With HISS, we obtain for the F dopant at the O site of amorphous Ga-Zn-O with cation ratio Ga:Zn = 1:2 (at an O site originally bonded to Ga at 1.77 Å, Zn at 1.90 Å, Zn at 1.96 Å) (remark: a learned potential made the glass; not checked against measurements; one site in one model) a ΔE_rxn of O vacancy filling (½F2 reference, charge 0 → +1, EF = EC, negative when favored) of -3.86 eV and a ΔE_rxn of O vacancy filling (½F2 reference, charge +2 → +1, EF = EC, negative when favored) of -6.23 eV.
Calculations on the F dopant at the O site of amorphous Ga-Zn-O with cation ratio Ga:Zn = 1:1 (at an O site originally bonded to Ga at 1.86 Å, Ga at 1.87 Å, Zn at 1.93 Å) with DD-PBE0 (remark: a learned potential made the glass; not checked against measurements; one site in one model) yield a ΔE_rxn of O vacancy filling (½F2 reference, charge 0 → +1, EF = EC, negative when favored) of -3.34 eV and a ΔE_rxn of O vacancy filling (½F2 reference, charge +2 → +1, EF = EC, negative when favored) of -5.63 eV.